Computed values

unsupported AlN(110) film (NaCl structure, Fm-3m, 10 cation layers), 2×2 cell, with 2 HF taken up on each face per 46 Å² cell / r²SCAN+rVV10 (remark: the same calculation in HSE06 missed its lab check; sensitive to the arrangement of H; the k-mesh can miss a band edge) / average bulk-referenced IP of the two surfaces: 5.26 eV